{"formula": "Ba2Sb", "sg": "#62", "xc": "r²SCAN+rVV10", "mass per unit volume [g cm⁻³]": 5.28, "formation energy ΔEcp relative to the most competing phases [meV per atom]": 26, "cohesive energy [eV/atom]": 3.51, "density of states at the Fermi energy [per eV per atom]": 0.08, "experimental value": "Ba2Sb (La2Sb type, I4/mmm): density 5.23 g/cm³ (X-ray diffraction)"}
{"formula": "lead fluoroiodide", "sg": "#166", "xc": "r²SCAN+rVV10", "mass per unit volume [g cm⁻³]": 6.79, "formation energy ΔEcp relative to the most competing phases [meV per atom]": 78, "cohesive energy [eV/atom]": 3.42}
{"formula": "U3RaCs4O12", "sg": "#42", "xc": "r²SCAN+rVV10", "mass per unit volume [g cm⁻³]": 6.70, "formation energy ΔEcp relative to the most competing phases [meV per atom]": 63, "cohesive energy [eV/atom]": 5.84}
{"formula": "Ni4CdNa3O8", "sg": "#12", "xc": "r2SCAN", "mass per unit volume [g cm⁻³]": 5.61, "formation energy ΔEcp relative to the most competing phases [meV per atom]": 30, "cohesive energy [eV/atom]": 4.18, "density of states at the Fermi energy [per eV per atom]": 0.12}